First-principles data

According to r2SCAN, an O atom (bonded to 3 Ga; 2.64 Å from the defect) at interstitial H (charge +1; as a hydroxyl; nearest metals Ga at 2.3 Å, Ga at 2.3 Å, Ga at 2.5 Å, Ga at 2.5 Å and Ga at 3.1 Å) in am-Ga₂O₃ (remark: not checked against measurements; a learned potential made the glass; without the cell's charged background, about 0.2 eV higher per unit of positive charge; with the core hole its sign may differ) has an O 1s BE shift (initial state only) vs. mean O BE of the defect-free film of 0.12 eV and a change in the atom's initial-state O 1s binding energy on introducing the defect of -0.07 eV.

According to r2SCAN, an O atom (bonded to 1 In, 1 Ga and 2 Zn; 2.72 Å from the defect) at interstitial H (charge -1; as H on metal; nearest metals Zn at 1.7 Å, In at 1.9 Å, Zn at 2.2 Å, Zn at 3.3 Å and Zn at 3.3 Å) in amorphous multicomponent oxide with In, Ga and Zn cations in a mole ratio of 5:1:6 (remark: not checked against measurements; a learned potential made the glass; usually not the lowest form at this charge; without the cell's charged background, about 0.2 eV higher per unit of positive charge; with the core hole its sign may differ) has an O 1s BE shift (initial state only) vs. mean O BE of the defect-free film of 0.32 eV and a change in the atom's initial-state O 1s binding energy on introducing the defect of -0.57 eV.